Calculated properties

compound, symmetry, theory, elastic Debye temperature [K]
Mg2Ti3O8, "C2/m, no. 12", r2SCAN, 529.0